Calculated properties

rs-MgO (16-f.u. supercell, 5 Mg replaced with Be), space group P1, fully optimized lattice, most stable atomic arrangement found by r2SCAN+rVV10 (remark: not checked against measurements; the rock-salt cell is probably only metastable) => average Mg–ligand bond length 2.078 Å, min. Mg bond length 1.955 Å, effective number of neighbours coordinating magnesium 5.8, max. Mg displacement from ideal site 0.22 Å, average Be–ligand bond length 1.583 Å, min. Be bond length 1.533 Å
wurtzite MgO with 3 Be for Mg in 16 formula units, one quasi-random cell, stress-free, space group P1 by r2SCAN+rVV10 (remark: not checked against measurements; the wurtzite cell's phonons weren't tested) => average Mg–ligand bond length 2.013 Å, effective number of neighbours coordinating magnesium 4.7, average Be–ligand bond length 1.647 Å, effective number of neighbours coordinating beryllium 3.3
(001)-oriented rock-salt MgO/CaO superlattice, 1/1 cation-plane stacking, zero stress, P4/mmm symmetry by r2SCAN+rVV10 (remark: not checked against measurements) => average Mg–ligand bond length 2.269 Å, min. Mg bond length 2.267 Å, effective number of neighbours coordinating magnesium 6, max. Mg displacement from ideal site 0.00 Å, average Ca–ligand bond length 2.269 Å, min. Ca bond length 2.267 Å
rs-MgO (16-f.u. supercell, 1 Mg replaced with Be), film orientation: (001), biaxial strain: -1%, space group: Cm, No. 8 by r2SCAN+rVV10 (remark: not checked against measurements) => average Mg–ligand bond length 2.077 Å, min. Mg bond length 2.020 Å, effective number of neighbours coordinating magnesium 5.9, max. Mg displacement from ideal site 0.08 Å, average Be–ligand bond length 1.681 Å, min. Be bond length 1.680 Å